Simulation summary

The band of the Si-N stretch of NH2 bonded to Hf and Si (the lower in wavenumber of 2 such; one mode per cell) at the reacting site after the step N-H* + N-HfCl3* → (N)2HfCl2* + HCl (earlier: HfCl4 binds at N-H and loses Cl as HCl) on β-Si3N4(0001) with 6.0 NH2 and 6.0 NH per nm² (1.5 nm² cell) was studied in GGA-PBEsol (remark: such values missed their lab check in r2SCAN+rVV10; another conformer than in r2SCAN+rVV10; the product may have lower forms; less sure, as it couples to atoms that were held), where its harmonic wavenumber equals 739 cm-1. Within r2SCAN+rVV10, a loss peak (mostly the O-H stretch of hydrogen-bonded OH bonded to Si; the higher in wavenumber of 2 such) in the infrared difference spectrum (after less before, reacting groups only, field normal to the surface, 20 cm-1 line width) of the step Zr-O-H* + HfCl4 → Zr-O-HfCl3* + HCl (earlier: ZrCl4 binds at O-H and loses Cl as HCl, then H2O replaces the grafted group's Cl with OH, releasing HCl (three times)) on alpha-cristobalite SiO2 (101) surface carrying 4.9 × 10¹⁴ single silanols/cm² (1.6 nm² cell) (remark: such values missed their lab check in r2SCAN+rVV10; the product may have lower forms) is found to have a harmonic wavenumber of 3370 cm-1. Within r²SCAN, the Be–P complex (BeIn–PIn) in ZB InP (charge 0, Cs symmetry, local vibrational mode: the 11th highest of 13 found about its light atoms, in a phonon gap) (remark: its lab check passed, but had no case like this; further local modes may be missing) is found to have a harmonic wavenumber of 238 cm-1. Within PBEsol at r2SCAN's lattice, C on O's site next to La on Hf's site in HfO2 (Pca21) (charge +1, at a 4-fold site of O, C1 symmetry, local vibrational mode: the only one) (remark: its lab check passed, but had no case like this) is found to have a harmonic wavenumber of 872 cm-1. Within r2SCAN+rVV10, the band of the bend of SiH bonded to three Si (6 modes per cell) beside the reacting site before the step SiHCl3(g) → SiHCl2* + Cl* (at two bonded surface atoms (bare Si and bare Si)) on Si(110) slab with H atoms on the remaining surface sites (1.3 nm² cell) is found to have a harmonic wavenumber (intensity-weighted mean) of 624 cm-1 and a harmonic wavenumber with D in place of H of 465 cm-1. Within GGA-PBEsol, the band of the skeletal bend at C bonded to three C and N (mixed with the rock of CH3 bonded to C; the 2nd highest in wavenumber of 3 such; one mode per cell) at the reacting site before the step O-H* + O-SiH2(NHtBu)* → (O)2SiH2* + tBuNH2 (earlier: SiH2(NHtBu)2 binds at O-H and loses NHtBu as tBuNH2) on OH-terminated amorphous InGaZnO4 (6.9 OH nm⁻²) (1.2 nm² cell) (remark: such values missed their lab check in r2SCAN+rVV10; one small patch, and a learned potential made the glass) is found to have a harmonic wavenumber of 377 cm-1. The band of the rock of CH3 bonded to N (the 2nd highest in wavenumber of 3 such; one mode per cell) at the reacting site after the step SiMe3(NMe2) → SiMe3* + NMe2* on bare W(110) (1.1 nm² cell) was studied in GGA-PBEsol (remark: such values missed their lab check in r2SCAN+rVV10; the product may have lower forms), where its harmonic wavenumber equals 1074 cm-1. Substitutional C on the La site (CLa) in hexagonal La2O3 (charge +1, at a 4-fold site of O, 4-fold site of O and a 4-fold site of O, C1 symmetry, local vibrational mode: the 3rd highest of 6, mostly of atoms other than the defect's C) was studied in r²SCAN (remark: its lab check passed, but had no case like this; the structure may be metastable in r2SCAN), where its harmonic wavenumber equals 1031 cm-1. The band of the antisymmetric Si-C stretch of CH3 bonded to Si (mixed with the rock of CH3 bonded to Si; 2 modes per cell) at the reacting site after the step O-H* + SiMe3(NMe2) → O-SiMe3* + HNMe2 on hydroxylated (0001) face of wurtzite-phase ZnO with bridging OH at an areal density of 5.6 nm⁻² (1.1 nm² cell) was studied in rev-vdW-DF2 (remark: such values missed their lab check in r2SCAN+rVV10; the slab has an unscreened polarization field; the product may have lower forms), where its harmonic wavenumber (intensity-weighted mean) equals 649 cm-1. Within rev-vdW-DF2, the band of the skeletal bend at CH bonded to two C and N (mixed with the rock of CH3 bonded to C; the 2nd highest in wavenumber of 3 such; one mode per cell) at the reacting site after the step SiH3(NiPr2) → SiH3* + NiPr2* on clean Ru(0001) surface (1.0 nm² cell) (remark: such values missed their lab check in r2SCAN+rVV10; the product may have lower forms) is found to have a harmonic wavenumber of 356 cm-1. The band of the Ge-Cl stretch of Cl bonded to Ge (9 modes per cell) on Ge(111), with one Cl on each top Ge atom (1.2 nm² cell) was studied in rev-vdW-DF2, where its harmonic wavenumber (intensity-weighted mean) equals 414 cm-1. Within r2SCAN+rVV10, the band of the O-H stretch of OH bonded to Si (2 modes per cell) at the reacting site before the step O-H* + Hf(NMe2)4 → O-Hf(NMe2)3* + HNMe2 on Si0.5Ge0.5(100), with OH on each dimer's Si and H on its Ge, on alternate sides of the row (1.2 nm² cell) (remark: one random arrangement of the alloy) is found to have a harmonic wavenumber (intensity-weighted mean) of 3802 cm-1, an anharmonic wavenumber (Morse estimate) of 3613 cm-1 and a harmonic wavenumber with D in place of H of 2768 cm-1. Within PBEsol at r2SCAN's lattice, the Ga–N complex (GaAl–NO) in alpha-Al2O3 (charge +3, C1 symmetry, local vibrational mode: the only one) (remark: its lab check passed, but had no case like this; may lie within the host's longitudinal optical band) is found to have a harmonic wavenumber of 887 cm-1. Within PBEsol at r2SCAN's lattice, substitutional Si on the Ga site (SiGa) in 3C-GaP (charge +1, Td symmetry, local vibrational mode: the only one, 3-fold degenerate) is found to have a harmonic wavenumber (64-site cell, one k-point) of 450 cm-1. Within r2SCAN+rVV10, the band of the Ga-O stretch of OH2 bonded to Ga (mixed with the torsion of OH bonded to Ga; 4 modes per cell) on OH/H2O-terminated GaN(0001) (3:1 ratio, all surface Ga atoms capped) (1.0 nm² cell) (remark: the slab has an unscreened polarization field) is found to have a harmonic wavenumber (intensity-weighted mean) of 476 cm-1 and a harmonic wavenumber with D in place of H of 434 cm-1. Within GGA-PBEsol, the band of the twist of CH2 bonded to two Mo and N (one mode per cell) at the reacting site after the step NMe2* → MeN=CH2* + H* (earlier: NMe2 is adsorbed alone) on clean Mo(110) surface (1.1 nm² cell) (remark: such values missed their lab check in r2SCAN+rVV10; the product may have lower forms) is found to have a harmonic wavenumber of 983 cm-1. Within rev-vdW-DF2, the band of the bend of OH bonded to Ga (the higher in wavenumber of 2 such; one mode per cell) at the reacting site after the step O-H* + SiMe3(NMe2) → O-SiMe3* + HNMe2 on GaAs(110) with 1 ML OH atop surface Ga and 1 ML H atop surface As (one per site) (1.4 nm² cell) (remark: the product may have lower forms) is found to have a harmonic wavenumber of 895 cm-1. Within RPBE at r2SCAN's lattice, the Li–H complex (Li_Mg–H_i) in B1 MgO (charge 0, Cs symmetry, local vibrational mode: the 2nd highest of 2, a bend or wag of H across its bond to O) is found to have a harmonic wavenumber of 1265 cm-1.